First-principles data

Compound, Space group, Method, Remark, Result
Nb6GaCo, "Pm-3, No. 200", SCAN, doubtful: it includes the strain energy of another functional's geometry, energy of formation -0.13 eV/atom
C4H6N6Se3, C2/c, r2SCAN+D3(BJ), doubtful, hole mass (harmonic mean over directions) 1.903 m_e
Na2MgGeS4, "I-42m, No. 121", TASK, -, theoretical band gap 3.60 eV
Mg4Pd2GaAl, "P-62m, No. 189", PBEsol, "doubtful: the k-mesh, or the interpolation on it, may be too coarse", density of states within about 0.4 eV of the Fermi level 0.290 states/eV per atom